Computed values

With LDA, we obtain for TiV₂RuN₂ (space group Imm2) a calculated band gap of 0.00 eV.
Calculations on HgZnSeTe (space group I212121) (at 8 GPa) with HSE06 yield a volume of 25.6 Å³/atom.
Calculations on Cs₃TaTe₂Po₂ (space group Fmm2) with PET-MAD-S 1.6 (machine-learned potential) (remark: without LO-TO splitting) yield a highest zone-center phonon frequency of 218 cm-1.
With PBEsol, we obtain for HfCuGa (space group P6̄m2) a volume of 15.8 Å³/atom.
With HSE06, we obtain for BaCu3B2 (space group P6/mmm) (remark: doubtful: it includes the strain energy of another functional's geometry) a formation energy of 0.41 eV/atom.
With PET-OMat-S (machine-learned potential), we obtain for 33R-SiC (+3% biaxial strain in the (0001) plane) an energy relative to the unstrained cell of 31.06 meV/atom and a mean in-plane stress, positive in tension of 14.83 GPa.
With PBEsol, we obtain for CsBe₂Cl₅ (space group C2) a bulk modulus of 12 GPa.
Calculations on Cu₂CdSnSe₃S (space group Cm) with MACE-MPA-0 (machine-learned potential) yield a bulk modulus of 52 GPa.
Calculations on CsRbK₂Cd₄As₄ (space group C2/m) (+2.4% uniaxial strain along [001], other dimensions held) with LC-ωPBE yield a calculated smallest direct gap of 5.222 eV.
Calculations on BaMg2As2O8 (space group R-3) with LDA yield a mean electron effective mass of 0.42 m_e.
With r2SCAN, we obtain for KSrHf2O6 (space group P4/mmm) a density of states within about 0.2 eV of the Fermi level of 0.578 states/eV per atom.
With PBEsol, we obtain for CaRhNiSi₂ (space group I4̄m2) (-1.2% uniaxial strain along [110]) a lowest optical phonon at the zone centre (negative if imaginary) of 176.6 cm⁻¹.